Computed values

1. C15 Laves phase BaPt<sub>2</sub> (111), terminated by a half layer of Pt, with Ba beneath: r²SCAN surface energy γ 0.90 J/m²
2. BaCu<sub>2</sub>GeS<sub>4</sub> (10-10) (space group P3<sub>1</sub>21, no. 152), S-terminated, with S and BaCu beneath: r²SCAN surface energy γ 0.62 J/m²